## CuNiSn2 (space group P-3m1, trigonal)
DFT (PBEsol) results
calculated band gap: 0.00 eV

## N2ScY (space group R3m, rhombohedral), lattice fixed to that of ScInN2
DFT (PBE) results
calculated band gap: 2.20 eV

## PbS (space group P6_3/mmc, hexagonal)
r2SCANh results
calculated band gap: 0.42 eV
lab value: PbS (phase not stated): band gap 0.41 eV (bulk value)

## 3C-GaP
rSCAN results
calculated band gap: 1.90 eV
lab value: band gap 2.26 eV (zinc blende, indirect)